r2SCAN run on ZnBeCl₄ (I4̄) finished: theoretical density = 2.56 g/cm3, energy above the convex hull of competing phases = 1 meV/atom, cohesive energy (E_coh) = 3.26 eV/atom
r2SCAN run on Ti7C (P3m1) finished: theoretical density = 4.53 g/cm3, energy above the convex hull of competing phases = 44 meV/atom, cohesive energy (E_coh) = 5.29 eV/atom, total density of states (TDOS) at E_F = 0.80 per eV per atom
optB86b-vdW run on laitakarite (Bi₄Se₃) finished: theoretical density = 8.35 g/cm3, energy above the convex hull of competing phases = 0 meV/atom, total density of states (TDOS) at E_F = 0.06 per eV per atom
vdW-DF3-opt2 run on ThAl2C2 (P-3m1) finished: theoretical density = 7.57 g/cm3, energy above the convex hull of competing phases = 11 meV/atom, total density of states (TDOS) at E_F = 0.24 per eV per atom
r2SCAN+rVV10 run on KZnAs (P6̄m2) finished: theoretical density = 3.84 g/cm3, energy above the convex hull of competing phases = 10 meV/atom, cohesive energy (E_coh) = 2.47 eV/atom
r2SCAN run on CrSeI (F4̄3m) finished: theoretical density = 5.14 g/cm3, energy above the convex hull of competing phases = 18 meV/atom, cohesive energy (E_coh) = 3.16 eV/atom
r2SCAN run on ReAlGe (P4/nmm) finished: theoretical density = 11.05 g/cm3, energy above the convex hull of competing phases = 33 meV/atom, cohesive energy (E_coh) = 5.18 eV/atom
r2SCAN run on LiNiAs (Pnma) finished: theoretical density = 5.29 g/cm3, energy above the convex hull of competing phases = 188 meV/atom, cohesive energy (E_coh) = 3.43 eV/atom, total density of states (TDOS) at E_F = 0.62 per eV per atom
r2SCAN run on HfZnAl₂ (P3₁21) finished: theoretical density = 7.56 g/cm3, energy above the convex hull of competing phases = -10 meV/atom, cohesive energy (E_coh) = 4.18 eV/atom, total density of states (TDOS) at E_F = 0.22 per eV per atom
r2SCAN run on LaV₂B₆ (Immm) finished: theoretical density = 5.63 g/cm3, energy above the convex hull of competing phases = 54 meV/atom, cohesive energy (E_coh) = 6.30 eV/atom, total density of states (TDOS) at E_F = 0.43 per eV per atom
r2SCAN run on Sr₅Ca₃Si₄ (Pm) finished: theoretical density = 2.99 g/cm3, energy above the convex hull of competing phases = 4 meV/atom, cohesive energy (E_coh) = 3.35 eV/atom
r2SCAN run on K₂AuH₃ (C2/c) finished: theoretical density = 3.87 g/cm3, energy above the convex hull of competing phases = 27 meV/atom, cohesive energy (E_coh) = 2.28 eV/atom